DFT results

ZrHfSi2SeS (Imm2, No. 44) / DFT-PBEsol / highest zone-centre vibration of the computed cell 413.4 cm⁻¹ / energy of mixing from Zr2Si2SeS and Hf2Si2SeS in the P4mm structure -0.002 meV/atom
AlTi3C (Pm-3m, No. 221), neutral carbon monovacancy, 40-atom host supercell / DFT (LDA) / density of states within about 0.4 eV of the Fermi level 0.777 states/eV per atom
Heusler SnAg2Li (Fm-3m, No. 225), hafnium atom occupying a tin lattice site, 1 in every 8 substituted / PBE+rVV10L / density of states within about 0.4 eV of the Fermi level 0.297 states/eV per atom
Sn2GeN4 (P21/m, No. 11) / DFT-PBEsol / volume 15.2 Å³ per atom
ordered GaSe0.25S0.75 (Cm, No. 8), two-dimensional crystal, 3 ML / rev-vdW-DF2 (remark: doubtful) / ionization potential 5.96 eV
CuGaPCl (R3m), (11-20) surface, 7.7 Å film / revPBE+D3(BJ) / calculated smallest direct gap 1.941 eV
ReMo3S4Te4 (Pm, No. 6), neutral tellurium monovacancy (site 2 of 4), 24-atom host supercell / PBE+D3(BJ) / mean outward shift of the defect site's first shell of neighbours -0.111 Å / largest shift of a host atom 0.195 Å
ordered HgS0.5Se0.5 (P3m1, No. 156), neutral mercury monovacancy (next to 1 S and 3 Se), 36-atom supercell, referenced to the pure elements / DFT-PBE / formation energy 2.01 eV
Ti2HfBa3O9 (Cmm2, No. 35), neutral oxygen monovacancy (next to 1 Hf and 1 Ti), 30-atom host supercell / DFT-PBEsol / mean outward shift of the defect site's first shell of neighbours 0.103 Å / largest shift of a host atom 0.123 Å
hafnium silicate (I41/amd, No. 141), neutral silicon monovacancy, 36-atom supercell, referenced to the pure elements / PET-OMat-S (machine-learned potential) / formation energy 14.59 eV
SnNbSe4 (P-3m1, No. 164), neutral tin monovacancy, 24-atom supercell, referenced to the pure elements / PBE+D3(BJ) / formation energy 3.60 eV
BiSbSeTe2 (R3m, No. 160), two-dimensional crystal, 3 ML / DFT (LDA) (remark: doubtful) / electron affinity 4.56 eV